DFT results

compound; symmetry; functional; net spin moment [Bohr magnetons per atom]
W2Sr3O9; No. 5; r2SCANh; 0.00